Calculated properties

compound, symmetry, theory, remark, ΔE_mix vs. R3 Na2InSbI6 and R3 Na2InSbBr6 [meV per atom]
triclinic Na2InSbIBr5, #1, MS2, doubtful: it includes the strain energy of another functional's geometry, 5.652